{"compound": "In-Ga-Zn oxide (amorphous, 5:1:6 metal atomic ratio)", "system": "O atom (of a hydroxyl; neighbours Ga at 2.05 Å (which has 5 O), Zn at 2.12 Å (5 O), In at 2.22 Å (5 O); H at 0.984 Å; 0.98 Å from the defect) at interstitial H (charge +1; as a hydroxyl; nearest metals Zn at 2.6 Å, Ga at 2.7 Å, Zn at 2.8 Å, Zn at 2.8 Å and In at 2.9 Å)", "method": "LAK ΔSCF on r2SCAN geometries", "remark": "a learned potential made the glass; without the cell's charged background, about 0.2 eV higher per unit of positive charge", "O 1s binding energy relative to the average for oxygen in the defect-free film [eV]": 2.22}
{"compound": "amorphous Al2O3 on β-Ga2O3(-201)", "system": "O atom (bonded to 4 Al at 1.78 to 2.10 Å; 3.2 Å into the amorphous Al2O3 from the interface) in a stack", "method": "r2SCAN ΔSCF on HSE06 geometries", "remark": "atoms' shifts narrowly missed their lab check; one small model of the interface; the glass has partly ordered; includes this model's interface dipole", "O 1s core-level shift relative to the mean binding energy inside the β-Ga2O3 [eV]": 0.30}
{"compound": "In-Ga-Zn oxide (amorphous, 2:1:1 metal atomic ratio)", "system": "O atom (neighbours Ga at 1.94 Å (which has 5 O), Zn at 1.98 Å (4 O), In at 2.29 Å (5 O), In at 2.33 Å (5 O); 2.51 Å from the defect) at an O vacancy holding one H (charge +1; as H on metal; the missing O was bonded to 1 In, 1 Ga and 1 Zn; nearest metals Ga at 1.7 Å, Zn at 2.1 Å, In at 2.1 Å, In at 3.6 Å and In at 3.8 Å)", "method": "r2SCAN ΔSCF", "remark": "not checked against measurements; a learned potential made the glass; without the cell's charged background, about 0.2 eV higher per unit of positive charge", "O 1s binding energy relative to the average for oxygen in the defect-free film [eV]": -0.05}
{"compound": "hydroxylated (001) face of monoclinic-phase HfO2 bearing 7.6 bridging OH groups per square nanometer", "system": "O atom (in C5H7O2; bonded to C, and to Hf of the surface) of reacted acetylacetone (enol) (split into C5H7O2 (on Hf) and H (on O)), θ = 0.95 nm⁻²", "method": "HSE06 ΔSCF on r2SCAN+rVV10 geometries", "remark": "not checked against measurements; other products may be lower", "O 1s binding energy shift relative to O bonded to C in gas-phase acetylacetone [eV]": -0.83}
{"compound": "In-Ga-Zn oxide (amorphous, 3:1:2 metal atomic ratio)", "system": "O atom (neighbours Ga at 1.82 Å (which has 4 O), In at 2.12 Å (5 O), In at 2.20 Å (6 O); 3.98 Å from the defect) at interstitial H (charge -1; as H on metal; nearest metals In at 1.8 Å, In at 2.0 Å, In at 2.8 Å, In at 3.0 Å and In at 3.4 Å)", "method": "LAK ΔSCF on r2SCAN geometries", "remark": "not checked against measurements; a learned potential made the glass; usually not the lowest form at this charge; includes a lasting rearrangement of the glass; without the cell's charged background, about 0.2 eV higher per unit of positive charge", "O 1s binding energy relative to the average for oxygen in the defect-free film [eV]": 0.07}
{"compound": "InGaZnO4", "space_group": "P2/m", "system": "vacancy of O next to a vacancy of O, Ga and Zn ordered in rows, charge 0, on the O site with 2 Ga at 1.88 to 2.15 Å and 2 Zn at 1.97 Å, atom: O with 2 Ga at 1.92 to 1.95 Å and 2 Zn at 2.03 to 2.25 Å, 2.6 Å from the defect", "method": "PBEsol ΔSCF on r2SCAN geometries", "remark": "such values missed their lab check", "O 1s XPS chemical shift vs. the equivalent site in the defect-free crystal [eV]": -0.13, "O 1s core-level binding energy shift relative to the average over O sites in the perfect crystal [eV]": 0.13}
{"compound": "amorphous Al2O3 between Mo(110) electrodes with 6.2 more O per nm²", "system": "O atom (bonded to 4 Al at 1.82 to 2.14 Å; 4.4 Å into the amorphous Al2O3 from the electrode's outer plane) in a stack", "method": "PBEsol ΔSCF on r2SCAN geometries", "remark": "atoms' shifts narrowly missed their lab check; one small model of the interface; the stack has a lower, rebuilt form; the shift's zero is unsure by a few tenths of an eV", "O 1s peak shift toward higher binding energy from the average position in a-Al2O3 at 3 to 5.5 Å from the metal surface [eV]": 1.15, "initial-state component of the O 1s BE shift (vs. mean BE 3–5.5 Å from the metal in a-Al2O3) [eV]": 1.11, "O 1s binding-energy shift due to final-state effects (reference: average line in amorphous Al2O3, 3 to 5.5 Å from the metal) [eV]": 0.04}
{"compound": "orthorhombic Hf0.5Zr0.5O2 between W(001) electrodes with 6.0 more O per nm²", "system": "added O atom (bonded to 4 W at 1.95 to 2.12 Å; in the electrode's outer plane that the polarization points away from) at interstitial O (in the electrode's outer plane that the polarization points away from) in a stack", "method": "r2SCAN ΔSCF", "remark": "atoms' shifts narrowly missed their lab check; one small model of the interface; the stack has a lower, rebuilt form; the shift's zero is unsure by a few tenths of an eV", "core-level O 1s binding-energy shift (relative to the mean line 3 to 5.5 Å from the metal in the orthorhombic Hf0.5Zr0.5O2 without the defect) [eV]": 1.41}
{"compound": "4H-carborundum", "system": "C_i–O_i center, 4H polytype, charge 0, on the C site with 4 Si at 1.88 to 1.90 Å, atom: O with 1 C at 1.48 Å and 2 Si at 1.66 to 1.74 Å, part of the defect", "method": "r2SCAN ΔSCF", "remark": "such values missed their lab check", "O 1s core-level binding energy shift relative to substitutional O on the C site in charge state +2 [eV]": -1.03, "initial-state component of the O 1s XPS chemical shift, referenced to oxygen substituting for carbon in the +2 charge state [eV]": -1.81, "final-state relaxation contribution to the O 1s BE shift (reference: O on the C sublattice at charge +2) [eV]": 0.78}
{"compound": "Ru(0001) with one fcc-bound H atom per top-layer Ru atom", "system": "O atom (in C3H7O; bonded to C, and to 3 Ru of the surface) of reacted acetone (turned into C3H7O (with H from the slab, on Ru)), θ = 0.99 nm⁻²", "method": "RPBE ΔSCF on r2SCAN+rVV10 geometries", "remark": "not checked against measurements; other products may be lower", "core-level O 1s binding-energy shift (relative to O bonded to C in gaseous acetone, after adding the adsorbate-free surface's work function) [eV]": -1.70}
{"compound": "amorphous SiO2 with 4.1 OH per nm²", "system": "O atom (in a molecule with no bond to the surface; bonded to H and P; donating an H bond to O) of intact adsorbed BuPO3H2, coverage 0.69 per nm²", "method": "HSE06 ΔSCF on r2SCAN+rVV10 geometries", "remark": "not checked against measurements; one small patch, and a learned potential made the glass; the surface is metastable, as it has a lower form", "core-level O 1s binding-energy shift (relative to O bonded to H and P in gaseous BuPO3H2) [eV]": -0.65}
{"compound": "diamond-cubic Ge", "space_group": "Fd-3m", "system": "C on Ge's site next to interstitial O, at the measured lattice, charge 0, atom: O with 2 Ge at 1.77 to 1.80 Å, part of the defect", "method": "PBEsol ΔSCF on r2SCAN geometries", "remark": "such values missed their lab check; one k-point can split like atoms by about 0.3 eV", "O 1s core-level binding energy shift relative to interstitial O in charge state 0 [eV]": 0.09}
{"compound": "In-Ga-Zn oxide (amorphous, 4:1:1 metal atomic ratio)", "system": "O atom (neighbours In at 2.17 Å (which has 6 O), In at 2.20 Å (6 O), In at 2.22 Å (5 O), In at 2.35 Å (6 O); 3.88 Å from the defect) at an O vacancy holding one H (charge +1; as H on metal; the missing O was bonded to 4 In; nearest metals In at 2.0 Å, In at 2.1 Å, In at 2.2 Å, In at 2.8 Å and In at 3.7 Å)", "method": "r2SCAN ΔSCF", "remark": "not checked against measurements; a learned potential made the glass; without the cell's charged background, about 0.2 eV higher per unit of positive charge", "O 1s binding energy relative to the average for oxygen in the defect-free film [eV]": 0.00}
{"compound": "non-crystalline In-Zn oxide of metal composition In:Zn = 5:1", "system": "O atom (neighbours In at 2.14 Å (which has 6 O), In at 2.16 Å (5 O), In at 2.16 Å (6 O), In at 2.32 Å (6 O)), quenched structure 1, no defects", "method": "LAK ΔSCF on r2SCAN geometries", "remark": "not checked against measurements; a learned potential made the glass", "O 1s binding energy relative to the average for oxygen in the defect-free film [eV]": 0.28}
{"compound": "(001) silicon with HfO2 over a nitrogen-containing SiO2 interlayer", "system": "O atom (bonded to 2 Si at 1.65 to 1.71 Å with an angle of 142°; 2.9 Å from the defect's centre; 1.2 Å into the amorphous SiO2 from the Si/SiO2 interface at the channel's upper face) at a Si dangling bond (backed by three Si) (charge 0; spin moment 1 μB; 1.1 Å into the Si from the Si/SiO2 interface at the channel's upper face) in a stack", "method": "r2SCAN ΔSCF on HSE06 geometries", "remark": "atoms' shifts narrowly missed their lab check; one small model of the interface; the mean of any spin-split line", "O 1s BE shift vs. the same atom without the defect [eV]": -0.06}
{"compound": "0.5 ML O(3-fold hollow)/Mo(110)-(2×1)", "system": "O atom (in C8H10O2Ru; bonded to C, and to 2 Mo of the surface) of reacted tricarbonyl(2,3-dimethylbutadiene)ruthenium (split into C8H10O2Ru (on Mo and O) and CO (on Mo)), θ = 0.89 nm⁻²", "method": "PBEsol ΔSCF on r2SCAN+rVV10 geometries", "remark": "not checked against measurements; other products may be lower", "O 1s XPS chemical shift with respect to O bound to C in gas-phase Ru(DMBD)(CO)3, aligned to the vacuum level by adding the adsorbate-free surface's work function [eV]": -2.21}